First-principles data

| Compound | Space group | Case | Method | Remark | Result |
|---|---|---|---|---|---|
| Ag3KSe4Zr | P-43m | Cd replacing Ag (Cd_Ag), 16.7% Cd | WC | - | calculated max. energy gap near EF 0.629 eV; calculated energy gap between occupied and unoccupied states 0.000 eV |
| cubic calcium metasilicate perovskite | Pm-3m | W replacing Ca (W_Ca), 1 in 8 | HSE06 | - | calculated max. energy gap near EF 2.763 eV; calculated energy gap between occupied and unoccupied states 1.619 eV; total spin moment per cell 4 Bohr magnetons; largest atomic spin magnetic moment 3.140 Bohr magnetons |
| As2NiRb2 | Cmcm | - | HSE06 | - | calculated max. energy gap near EF 1.566 eV; calculated energy gap between occupied and unoccupied states 1.566 eV |
| Cs2YbCl4 | I4/mmm | neutral Cs vacancy, 35-atom cell | PBEsol | doubtful | calculated max. energy gap near EF 1.672 eV; calculated energy gap between occupied and unoccupied states 0.000 eV |
| Cd3S3Te4Zn4 | R3m | As replacing Te (As_Te) (next to 1 Cd and 3 Zn), 1 in 12 | r2SCAN+D3(BJ)-ATM | - | calculated max. energy gap near EF 0.508 eV; calculated energy gap between occupied and unoccupied states 0.000 eV |
| CdGe8Mg15O32 | R-3m | - | PBE0+SOC | - | calculated max. energy gap near EF 5.420 eV; calculated energy gap between occupied and unoccupied states 5.420 eV |
| Ag3F12Sb | P-1 | neutral F vacancy (V_F) (site 4 of 6), 32-atom cell | LDA | - | calculated max. energy gap near EF 1.064 eV; calculated energy gap between occupied and unoccupied states 0.000 eV |
| tetragonal silicon disulfide | I-42d | W replacing Si (W_Si), 1 in 8 | PBEsol+SOC | - | calculated max. energy gap near EF 1.651 eV; calculated energy gap between occupied and unoccupied states 0.193 eV |
| stannite CdCu2SnTe4 | - | Pb replacing Cd (Pb_Cd), 1 in 4 | vdW-DF2 | - | calculated max. energy gap near EF 0.309 eV; calculated energy gap between occupied and unoccupied states 0.000 eV |
| AlB4N3P2 | Imm2 | - | HSE06 | - | calculated max. energy gap near EF 1.761 eV; calculated energy gap between occupied and unoccupied states 1.761 eV |
| Al2BInN4 | P-42m | neutral In vacancy (V_In), 32-atom cell | PBEsol+D3 | doubtful | calculated max. energy gap near EF 1.496 eV |
| KZnSb | P-6m2 | neutral K vacancy, 24-atom cell | PBEsol | - | calculated max. energy gap near EF 0.558 eV; calculated energy gap between occupied and unoccupied states 0.000 eV |